Calculated properties

| Crystal | Symmetry | Method | Calculated band gap [eV] |
|---|---|---|---|
| orthorhombic ordered Hg$_{0.4}$Mg$_{0.6}$S$_{0.4}$Te$_{0.6}$ | Imm2 | DFT-PBEsol | 0.38 |